Computed values

Calculations on Sc7Sn3 [Immm] with r2SCAN yield a ρλ product along the least favorable axis of 46.7 ×10⁻¹⁶ Ω m² and a spin polarization of the current of 8 %.

With r2SCAN, we obtain for Al5O8 [P63mc] a ⟨q_Bader⟩(Al) of 2.59 e and a ⟨q_Bader⟩(O) of -1.62 e.

Calculations on Sr5Sb2O2 [Ima2] with r2SCAN+rVV10 yield a Sb 5s orbital occupancy per atom of 1.8, a band center ε_5s − E_VBM of occupied Sb states of -7.92 eV, a Sb 5p orbital occupancy per atom of 5.0, a band center ε_5p − E_VBM of occupied Sb states of -1.03 eV, an O 2p orbital occupancy per atom of 5.4 and a band center ε_2p − E_VBM of occupied O states of -2.66 eV.

With HSE06, we obtain for PuRb5O6 [C2/m] a calculated E_gap of 3.47 eV.

Calculations on IrRh3Zr4 [I4/mmm] with r2SCAN yield an unscreened Drude plasma frequency ħω_p of 5.83 eV, a lowest plasmon energy of 11.55 eV, a LSPR quality factor −ε′/ε″ (λ = 633 nm) of 0.33, a solar energy absorption of an opaque layer of 39 %, a luminous transmittance of a 10 nm thick film of 44 % and a width of the photon-energy range with hyperbolic dispersion of 0.00 eV.

Calculations on InZn6La2 [P-3m1] with r2SCAN yield a CIE 1976 lightness of 83, a CIELAB a* (+ red, − green) of 1, a b* coordinate in CIELAB colour space of 1 and a CIELAB chroma of 1.

Calculations on PdCu2Te2Se [C2/m] with r2SCAN yield a Drude plasma frequency of 2.40 eV, an rms Fermi velocity ⟨v_F²⟩^(1/2) of 4.33 ×10⁵ m/s, a ρ_0λ product of 38.6 ×10⁻¹⁶ Ω m², a minimum unscreened plasma frequency of 1.02 eV, a maximum Drude plasma frequency of 3.50 eV and a product of bulk resistivity and mean free path (ρ_0λ) along the optimal axis of 18.5 ×10⁻¹⁶ Ω m².

Calculations on La3P2 [R-3m] with r2SCAN+rVV10 yield a Drude plasma frequency of 1.90 eV, an rms Fermi velocity ⟨v_F²⟩^(1/2) of 3.48 ×10⁵ m/s, a ρ_0λ product of 48.2 ×10⁻¹⁶ Ω m², a minimum unscreened plasma frequency of 0.83 eV, a maximum Drude plasma frequency of 2.25 eV and a product of bulk resistivity and mean free path (ρ_0λ) along the optimal axis of 34.1 ×10⁻¹⁶ Ω m².

With r2SCAN shifted to the HSE06 gap, we obtain for HgCaRb2F6 [Fm-3m] an optical absorption edge at 10 μm⁻¹ (direct transitions only) of 7.14 eV, an optical absorption coefficient for vertical transitions at a wavelength of 589 nm of 0.00 per μm and a η_max of an ideal 0.5 μm thick solar cell (direct transitions only) of 0.0 %.

Calculations on Sr3Zn2In [P4/mmm] with r2SCAN yield a ⟨q_Bader⟩(Sr) of 1.25 e, a ⟨q_Bader⟩(Zn) of -1.23 e and a ⟨q_Bader⟩(In) of -1.30 e.

With r2SCAN, we obtain for Sn3CoY [I4mm] a volume of 22.9 Å³/atom.

With r2SCAN+rVV10, we obtain for AuGeSb2 [I-42d] a ρλ product along the least favorable axis of 24.6 ×10⁻¹⁶ Ω m².

With r2SCAN, we obtain for PtZnNa2O4 [P2/m] an energy above the convex hull of 19 meV/atom, a cohesive energy of 3.98 eV/atom, a density of 7.03 g/cm^3 and a heat of formation with spin-orbit effects included of -1.403 eV/atom.

Calculations on IrRb2Cl4F2 [C2/m] with r2SCAN+rVV10 yield a volume of 24.1 Å³/atom.

Calculations on SmTlP2Se6 [P21] with r2SCAN+rVV10 yield an electron effective mass in a direction tilted 24 degrees from the a axis of 0.97 m_0, an electron effective mass along [010] of 1.4 m_0 and an effective electron mass at 9° to the [101] direction of 1.9 m_0.

With r2SCAN+rVV10, we obtain for C18H14N2O3S [P-1] an energy separation between the two highest valence bands of 0.07 eV.

With r2SCAN, we obtain for BiKCs2F6 [Fm-3m] a minimum bismuth–fluorine bond distance d_min of 2.26 angstrom, a minimum potassium–fluorine bond distance d_min of 2.54 angstrom and a minimum cesium–fluorine bond distance d_min of 3.39 angstrom.

With r2SCAN+rVV10, we obtain for BiAgTe2 [R-3m] an elastic constant C11 of 87.5 GPa, an elastic constant C12 of 38.7 GPa, an elastic constant C13 of 44.8 GPa, an elastic constant C33 of 74.1 GPa, an elastic constant C44 of 23.7 GPa and an elastic constant C14 of 7.5 GPa.

Calculations on Pd8AsTe2 [C2/m] with r2SCAN yield a Pd 4d partial density of states at the Fermi level per eV per Pd atom of 0.28, an As 4s partial density of states at the Fermi level per eV per As atom of 0.096, an As 4p partial density of states at the Fermi level per eV per As atom of 0.35, a Te 5s partial density of states at the Fermi level per eV per Te atom of 0.069 and a Te 5p partial density of states at the Fermi level per eV per Te atom of 0.42.

Calculations on SnAgH2F8 [P-1] with r2SCAN+rVV10 shifted to the HSE06 gap yield an optical absorption edge at 1 μm⁻¹ (direct transitions only) of 3.23 eV, a calculated onset energy in excess of the band gap E_g of 0.05 eV, an optical absorption edge at 10 μm⁻¹ (direct transitions only) of 4.71 eV, an optical absorption coefficient for vertical transitions at a wavelength of 589 nm of 0.00 per μm and a η_max of an ideal 0.5 μm thick solar cell (direct transitions only) of 1.5 %.

With r2SCAN, we obtain for Au6Zn3Ga [P21/m] an Au 5d partial density of states at the Fermi level per eV per Au atom of 0.068, a Zn 3d partial density of states at the Fermi level per eV per Zn atom of 0.006, a Ga 4s partial density of states at the Fermi level per eV per Ga atom of 0.14 and a Ga 4p partial density of states at the Fermi level per eV per Ga atom of 0.36.

With r2SCAN, we obtain for YNbO8Se2 [Cmce] a dE_g/dP of 17.2 meV/GPa, a calculated change in band gap per unit volumetric strain of -1.08 eV, a calculated hydrostatic deformation potential of the lowest direct gap (dE/d ln V) of -1.41 eV and a bulk modulus B of 63.0 GPa.

Calculations on BaZnOTe [P63mc] with r2SCAN+rVV10 shifted to the HSE06 gap yield an optical absorption edge at 1 μm⁻¹ (direct transitions only) of 3.07 eV, a calculated onset energy in excess of the band gap E_g of 0.02 eV, an optical absorption edge at 10 μm⁻¹ (direct transitions only) of 3.31 eV, an optical absorption coefficient for vertical transitions at a wavelength of 589 nm of 0.00 per μm and a η_max of an ideal 0.5 μm thick solar cell (direct transitions only) of 3.8 %.

Calculations on C5H12CdCl3N [Cc] with r2SCAN+rVV10 yield a Pugh ratio (K/G) of 1.84, a longitudinal sound velocity of 3.71 km/s, a S-wave velocity V_S of 2.08 km/s, a mean sound velocity v_m of 2.32 km/s, a Debye temperature θ_D of 316 K and a κ_L,min of 0.92 W m⁻¹ K⁻¹.